DFT results

- La₃AlCl₃ in No. 221, spin-unpolarized: r2SCAN mean atomic volume 31.1 Å³ per atom
- BaYCuMnO₅ in No. 129: r2SCAN mean atomic volume 12.5 Å³ per atom
- Th8C in Fm-3m: r2SCAN mean atomic volume 29.6 Å³ per atom
- Ni3ZnN in Pm-3m: PBE mean atomic volume 10.7 Å³ per atom
- GaPoI in No. 160: r²SCAN+rVV10 mean atomic volume 36.4 Å³ per atom
- U₂AsP in No. 166: r2SCAN mean atomic volume 24.2 Å³ per atom
- ThPtGe in No. 109: r2SCAN mean atomic volume 22.1 Å³ per atom
- CsYCd2Te4 in P3m1: r2SCAN mean atomic volume 37.7 Å³ per atom
- ThMnAsN in P4/nmm: r²SCAN+rVV10 mean atomic volume 18.7 Å³ per atom
- Rb₂Pt₃Se₄ in No. 166: r²SCAN+rVV10 mean atomic volume 28.6 Å³ per atom
- CsK2P in Fm-3m: r²SCAN+rVV10 mean atomic volume 32.5 Å³ per atom
- CuZn₂AlTe₄ in No. 121: r2SCAN mean atomic volume 28.0 Å³ per atom
- Mg₂SeBr₂ in No. 166: HSE06+D3 mean atomic volume 23.0 Å³ per atom
- Lu₂Hf₂BS₃ in No. 166, spin-unpolarized: PBE mean atomic volume 17.7 Å³ per atom
- Ba₄MnO₅ in No. 2: r²SCAN+U mean atomic volume 19.3 Å³ per atom
- CsNbCl6 in R-3m: r2SCAN mean atomic volume 31.4 Å³ per atom